Simulation summary

triclinic Ag₂HgGeTe₃S (P1, triclinic), (010) surface; r2SCAN meta-GGA; surface energy: 0.23 J/m²
orthorhombic RbCdScTe₃ (Cmcm, orthorhombic), (010) surface; r2SCAN+rVV10; surface energy: 0.32 J/m²
Zr4Cu3 (I4/mmm), (100) surface; r2SCAN meta-GGA; surface energy: 1.93 J/m²
trigonal ordered MoTe₀.₅Se₁.₅ (P3m1, trigonal), (0001) surface; r2SCAN+rVV10; surface energy: 0.20 J/m²
tetragonal K₂CuCl₅ (I4mm, tetragonal), (103) surface; r2SCAN+rVV10; surface energy: 0.24 J/m²
hexagonal Hf₃Ti₂Al₃ (P6₃/mcm, hexagonal), (101̄0) surface; r2SCAN meta-GGA; surface energy: 2.03 J/m²
monoclinic AsSe₂ (C2, monoclinic), (001) surface; r2SCAN meta-GGA; surface energy: 0.05 J/m²
monoclinic CuAlTeSe (Cc, monoclinic), (110) surface; r2SCAN+rVV10; surface energy: 0.57 J/m²
SrCaSn (Pnma), (101) surface; r2SCAN+rVV10; surface energy: 0.79 J/m²
monoclinic Ra₃TiTa₄O₁₅ (Pc, monoclinic), (110) surface; r2SCAN meta-GGA; surface energy: 0.92 J/m²
MgAl₂O₄ spinel (Fd3̄m, cubic), (100) surface; r2SCAN meta-GGA; surface energy: 1.61 J/m² [measured: MgAl2O4 (spinel, Fd-3m): mean surface energy = 1.8 J/m² (surface enthalpy, average over faces, derived indirectly, oxide melt solution calorimetry)]
Nb8Ru (Fmmm), (111) surface; r2SCAN+rVV10; surface energy: 2.92 J/m²
tetragonal LaCuOS (P4/nmm, tetragonal), (101) surface; r2SCAN meta-GGA; surface energy: 0.78 J/m²
monoclinic CsIn₅S₈ (C2/m, monoclinic), (001) surface; r2SCAN meta-GGA; surface energy: 0.29 J/m²
orthorhombic Ti₃Zn₂Ga (Cmmm, orthorhombic), (100) surface; r2SCAN meta-GGA; surface energy: 1.77 J/m²
HgCd3S4 (P-43m), (110) surface; r2SCAN+rVV10; surface energy: 0.53 J/m²
orthorhombic LaPdSn (Pnma, orthorhombic), (210) surface; DFT (PBEsol); surface energy: 1.01 J/m²
tetragonal LiZn₃Se₄ (I4̄2m, tetragonal), (116) surface; r2SCAN+rVV10; surface energy: 0.39 J/m²
tetragonal ordered Mg₀.₂₅Hg₀.₅Zn₀.₂₅Se (I4̄, tetragonal), (001) surface; r2SCAN+rVV10; surface energy: 0.53 J/m²
hexagonal MoCo₃ (P6̄m2, hexagonal), (112̄0) surface; r2SCAN meta-GGA; surface energy: 2.10 J/m²
orthorhombic CuAuS (Cmme, orthorhombic), (010) surface; r2SCAN meta-GGA (remark: perhaps lowered by a distortion); surface energy: 0.32 J/m²
Al2Ge2O7 (C2/c), (110) surface; r2SCAN meta-GGA; surface energy: 1.28 J/m²
C15 YRh₂, (210) surface; r2SCAN meta-GGA; surface energy: 1.96 J/m²
monoclinic Hf₂Zr₂C₃ (C2/c, monoclinic), (010) surface; r2SCAN meta-GGA; surface energy: 2.42 J/m²